First-principles data

With HSE06 on r2SCAN geometries, we obtain for an O atom (bonded to 1 In, 1 Ga and 1 Zn; 3.62 Å from the defect) at an O vacancy (charge +2; the missing O was bonded to 2 In and 1 Ga; nearest metals In at 2.3 Å, Ga at 2.9 Å, In at 3.0 Å, Ga at 3.7 Å and Ga at 3.8 Å) in amorphous form of InGaZnO4 (remark: such values missed their lab check; a learned potential made the glass) a quadrupole coupling C_Q of ¹⁷O of 6.11 MHz.